Computed values

InGaZnO₄ (amorphous, quench rate = 3 K/ps), O atom (bonded to 1 Ga and 3 Zn; to 1 In, 1 Ga and 2 Zn without the defect; 2.13 Å from the defect) at interstitial H (charge -1; as a hydroxyl; nearest metals Zn at 2.3 Å, Zn at 2.5 Å, In at 2.6 Å, In at 2.6 Å and Ga at 3.0 Å) by r2SCAN meta-GGA (remark: such values missed their lab check; a learned potential made the glass; it may ionize in a larger cell; metals trap two of the electrons, and in HSE06 such forms are almost never as stable as charge +1) -> ¹⁷O QCC (C_Q) 1.63 MHz, electric field gradient asymmetry parameter 0.76